Computed values

ordered W0.5Mo0.5C (Amm2)
functional: MS-PBEl
DOS within ~0.2 eV of EF: 0.180 states/eV per atom